DFT results

trigonal ordered Si$_{0.5}$Ge$_{0.5}$ (space group P3m1) by PET-OMAD-S (machine-learned potential) -> volume 21.2 Å³/atom
orthorhombic Sn$_2$Si$_2$CGe$_3$ (space group Cmm2) by DFT (LDA) -> volume 20.8 Å³/atom